{"formula": "(101) surface of α-cristobalite SiO2 with 4.9 F/nm²", "case": "etch step (*O)SiF3 + H(g) → *O• + SiHF3(g) (H• breaking the last Si-O back bond, from the Si side; once the site has reacted with 2 HF), A = 1.63 nm² per surface cell", "xc": "r2SCAN+rVV10", "Bader charge of the reacting Si atom at the transition state [e]": 3.28, "Bader charge of the reacting O atom at the transition state [e]": -1.22, "Bader charge of the reacting H atom at the transition state [e]": -0.59}